{"compound": "Pd₂Cu₉Au₃", "space_group": "I4/mmm, no. 139", "method": "SevenNet-l3i5 (machine-learned potential)", "enthalpy of formation [eV per atom]": 0.04}
{"compound": "Sr₂LaYO₈", "space_group": "Cm, no. 8", "method": "PBEsol", "enthalpy of formation [eV per atom]": -2.39}
{"compound": "Ge₅Si", "space_group": "C2/m, no. 12", "method": "r²SCAN", "enthalpy of formation [eV per atom]": 0.01}
{"compound": "Nb12Al5SiC6", "space_group": "P-62m", "method": "r²SCAN", "enthalpy of formation [eV per atom]": -0.63}
{"compound": "InAlS₃", "space_group": "Cmc2₁, no. 36", "method": "rVV10", "enthalpy of formation [eV per atom]": -0.95}
{"compound": "PdCo₃SiGe₃", "space_group": "Cm, no. 8", "method": "SevenNet-l3i5 (machine-learned potential)", "enthalpy of formation [eV per atom]": -0.30}
{"compound": "Ti₂CuAl₄", "space_group": "R3m, no. 160", "method": "r²SCAN", "enthalpy of formation [eV per atom]": -0.11}
{"compound": "HfZrTi₂Sn₂S₁₂", "space_group": "P1, no. 1", "method": "r2SCAN+D3(BJ)", "enthalpy of formation [eV per atom]": -1.30}